Computed values

## copper (Fm-3m), Ti_Cu-N_i pair, 108-site cell, d_pair = 1.83 Å, 4 host neighbors in common, CN(N–Cu) = 5
DFT (r2SCAN) results
closest N-Cu contact: 1.94 Å